When the gas-phase DEA reaction CH2FO + e⁻ → CH2F + O⁻ (parent molecule: fluoromethoxy radical) is calculated with r2SCAN-D4//ωB97X-D3(BJ) (remark: not checked against measurements), the thermochemical threshold at 0 K is 2.98 eV.
When arsenic on the oxygen site (As_O) in sapphire (aluminum oxide) (ground-state configuration in each charge state) is calculated with r²SCAN (remark: the supercell may bias an open shell's anisotropy; not checked against measurements), the lowest eigenvalue of the elastic dipole tensor in charge state 0 (positive for lattice expansion) is 18.8 eV, the intermediate principal elastic dipole component, charge 0 (sign convention: positive = expansive) is 33.3 eV and the highest principal component of the elastic dipole tensor, P_max (charge state 0, positive for expansion of the host) is 42.8 eV.
When the reaction MoO2Cl2 → MoO2Cl* + Cl* at a full inhibitor layer of butanethiol (bound by BuSH + OH* → C4H9S* + H2O; 3.3 per nm²) on a-HfO2 with an OH site density of 6.7 sites/nm² (1.19 nm² surface unit cell) is calculated with rev-vdW-DF2//r2SCAN+rVV10 (remark: not checked against measurements; from a constrained structure, not a true saddle; one patch of a glass that a learned potential made), the transition-state level, with the zero of energy at the separated reactants is -0.46 eV, the surface reaction barrier starting from the adsorbed state is 0.59 eV and the shift of the transition-state energy by the inhibitor, inhibited less uninhibited surface, each at its best site is 0.88 eV.
We ran LC-ωPBE-D3(BJ)/SMD//B3LYP-D4 with no outer waters on the binding of C6H5O7³⁻ to [Sr(H2O)9]²⁺ in water to give [Sr(C6H5O7)(H2O)5]⁻ and 4 H2O (ligand, in any protonation state: citrate) (remark: the same calculation in ωB97M-V/SMD missed its lab check; the method's mean absolute error on like measurements is 8.8 log units) and found that its lg K for complex formation at 25 °C is 14.2.
When CHCHCHCHCHCC* → CCHCHCHCHCC* + H* on Mo(110) is calculated with optB88-vdW//rev-vdW-DF2 (remark: the same calculation in rev-vdW-DF2 missed its lab check), the reaction barrier measured from the adsorbed reactant is 0.53 eV.
We ran HSE06 on N on O's site in rutile SnO2 (P42/mnm) (remark: the host's gap may be too narrow; not checked against measurements) and found that its trap level Et − Ev (1-/0) is 2.48 eV and its trap depth Ec − Et (1-/0) is 0.38 eV.
When the O recoil in disilicon dinitride oxide (single 13.1 eV recoil event, 200-atom sinoite supercell with a > b > c at 0 K, struck atom 2-fold coordinated by Si, momentum along [0.31 -1 -0.4], at 80° to the direction of a bonded atom, initial line of flight passing 0.8 Å from the N atom 4.1 Å ahead) is calculated with r2SCAN molecular dynamics, the PKA displacement at t = 27.98 fs is 2.19 angstrom, the PKA displacement at t = 42.63 fs is 2.53 angstrom, the PKA displacement at t = 63.68 fs is 2.91 angstrom, the PKA displacement at t = 95.26 fs is 3.28 angstrom, the PKA displacement at t = 140.87 fs is 3.45 angstrom and the PKA displacement at t = 211.05 fs is 3.60 angstrom.
We ran r2SCAN-D4//ωB97X-D3(BJ) on dissociative electron attachment to gas-phase CF2Cl yielding CF2⁻ + Cl (remark: not checked against measurements) and found that its thermochemical threshold at 0 K is 2.03 eV.
We ran r2SCAN on r2SCAN+rVV10 geometries on intact adsorbed Ta(NMe2)5 on Si(100)-(2×1) slab with one OH at the same end of every dimer in a row and one H at the opposite end (adsorbed at an areal density of 0.85/nm²) and found that its ΔE_vac relative to the adsorbate-free surface is -0.34 eV.
When the H3O⁺-assisted cleavage of the Si–N bond of Si(NH2)3-NHSi(OH)3 (a Si3N4 model cluster) by HF in water (associative mechanism, 3 additional explicit waters, preformed etchant complex at 1 mol/L) is calculated with ωB97M-V/SMD//B3LYP-D4 (remark: this method missed its lab check), the electronic energy of INT3 (adduct) relative to the separated reactants is -193.4 kJ mol⁻¹, the electronic energy change from the separated reactants to the fourth transition state (transfer of hydrogen) is -189.4 kJ mol⁻¹, the ΔE_elec of adduct IM4 relative to the isolated reactants is -258.1 kJ mol⁻¹, the electronic energy of the fifth transition state relative to the separated reactants (2 H transfers) is -174.8 kJ/mol, the electronic energy ΔE of intermediate 5 (adduct) with respect to the free reactants is -225.3 kJ mol⁻¹ and the electronic energy of the sixth transition state relative to the separated reactants (2 H transfers) is -194.8 kJ/mol.
We ran HSE06 on a vacancy–hydrogen defect pair (V_Ga–H_i) in monoclinic gallium(III) oxide (charge -1, spin 1/2, on the Ga site with 4 O at a mean 1.84 Å, about Cs symmetry, nucleus: Ga with 4 O at 1.83 to 1.87 Å, 3.24 Å from the atom with the most spin, mean of 2 alike) (remark: the isotropic part lacks core polarization) and found that its gallium-69 hyperfine parameter along the principal axis of weakest coupling is -2.24 MHz, its intermediate-magnitude principal value of the ⁶⁹Ga hyperfine tensor is -3.37 MHz and its ⁶⁹Ga A-tensor eigenvalue of largest magnitude is -3.61 MHz.
When Co(CH3N(CH2)CH2CH2N(CH3)CH3)Cl2(ads) on CoSi(100) terminated by a mixed Co/Si layer is calculated with rev-vdW-DF2, the minimum bond length from adsorbed-species cobalt to surface silicon is 2.20 angstrom, the d_min(Co_ads-Co_surf) is 2.60 angstrom, the minimum bond length from adsorbed-species carbon to surface silicon is 1.99 angstrom, the minimum bond length from adsorbed-species nitrogen to surface cobalt is 2.19 angstrom, the minimum bond length from adsorbed-species chlorine to surface cobalt is 2.23 angstrom and the C-H bond length of the adsorbed species is 1.15 angstrom.
When the gas-phase dissociation Ir(MeCp)(C4H6)⁻ (rearranged) → Ir(C4H6)⁻ + MeCp (ligand: butadiene) is calculated with ωB97M-V//ωB97X-D3(BJ) (remark: not checked against measurements; the ion is at best metastable), the 0 K dissociation energy is 3.75 eV.
We ran r2SCAN on HSE06 geometries on Li on Zn's site next to N on O's site in InGaZnO4 (P2/m) (Ga and Zn ordered in rows, charge +3, spin 1/2, on the O site with 2 Ga and 2 Zn at a mean 1.99 Å, about C1 symmetry, nucleus: O with 1 N at 1.32 Å and 2 In at 2.22 to 2.46 Å, 1.32 Å from the atom with the most spin) (remark: in a test radical the isotropic part was over 25% off the all-electron value) and found that its isotropic ¹⁷O HFCC is -32.5 MHz and its anisotropic ¹⁷O hyperfine coupling constant b (A∥ = a + 2b) is -34.5 MHz.
We ran B3LYP-D4/C-PCM with no outer waters on the aqueous [Ni(C3H5O3)(H2O)4]⁺ ion (octahedral, triplet, ligand bound by 1 alcohol OH and 1 carboxyl O, protonated at coordinated alcohol O; ligand, in any protonation state: L-lactate) and found that its harmonic wavenumber of the highest-frequency mode is 3826 cm⁻¹.
When the reaction O-H* + MoCl5 → O-MoCl4* + HCl at a full inhibitor layer of butanethiol (bound by BuSH + OH* → C4H9S* + H2O; 3.1 per nm²) on a-Ta2O5 with an OH site density of 4.7 sites/nm² (1.27 nm² surface unit cell) is calculated with HSE06-D3(BJ)//r2SCAN+rVV10 (remark: not checked against measurements; one patch of a glass that a learned potential made; other bonds change too; the reference layer relaxed to a lower form; the slab has a lower form), the E(adsorbed products) − E(separated reactants) is -0.98 eV and the reaction energy between isolated reactants and isolated products is -0.85 eV.